Calculated properties

r2SCAN gives Li₃AgCl₄ [Pmn2₁, #31] a field gradient Vzz (Ag) of 0.30 ×10²¹ V/m² and a field gradient's asymmetry (Ag) of 0.48.
r²SCAN+rVV10 predicts that MgSe₂ [P6₃/mmc, #194] has a mean electron mass of 0.15 m_e.
r2SCAN predicts that kagome FeSn [P6/mmm] has an interband ε2 (0.5 eV) of 66, an interband ε2 (0.75 eV) of 47, an interband ε2 (1 eV) of 37, an interband ε2 (1.25 eV) of 27, an interband ε2 (1.5 eV) of 18 and an interband ε2 (2 eV) of 15.
HSE06 predicts that RbNaMgP₂O₇ [Pna2₁, #33] has a calculated least direct gap of 6.17 eV and a calculated band gap with spin-orbit coupling of 6.17 eV.
r2SCAN gives YCoGe₃ [Cmmm, #65] an electrons per atom (filled shells, Y 4d) of 2.1, a band centre from the Fermi level (filled shells, Y 4d) of -2.79 eV, an electrons per atom (filled shells, Co 3d) of 8.0, a band centre from the Fermi level (filled shells, Co 3d) of -1.76 eV, an electrons per atom (filled shells, Ge 4s) of 1.4 and a band centre from the Fermi level (filled shells, Ge 4s) of -8.93 eV.
r²SCAN+U predicts that Ca₂CeWO₆ [R-3, #148] has a calculated least direct gap of 0.86 eV and a calculated band gap with spin-orbit coupling of 0.63 eV.
r2SCAN predicts that Au₈Ga₂Sn [C2/m, #12] has a states at Fermi level with spin-orbit coupling of 0.36 per eV per atom.
r2SCAN gives HfPd₉Zn₂ [P4/mmm, #123] a colour CIELAB (L*) of 83, a colour CIELAB (a*) of -8, a colour CIELAB (b*) of -3 and a colour CIELAB (C*) of 8.